Simulation summary

Within HSE06 on r2SCAN geometries, an O atom (bonded to 3 In and 1 Zn; 2.88 Å from the defect) at interstitial H (charge -1; as H on metal; nearest metals Zn at 1.7 Å, In at 1.9 Å, In at 2.2 Å, In at 2.8 Å and In at 3.2 Å) in amorphous oxide with a metal composition of In:Ga:Zn = 3:1:2 (remark: such values missed their lab check; a learned potential made the glass; usually not the lowest form at this charge) is found to have a nuclear quadrupole coupling constant C_Q of ¹⁷O of -3.97 MHz.
Within r²SCAN, an extra Ta atom in fluorosilicate glass (SiOF) with 7% F (charge +1, mean over cells' lowest sites) (remark: the glass is a bond-switching model) is found to have a Ta Bader charge of 2.50 e and a net spin moment of 0.0 μ_B.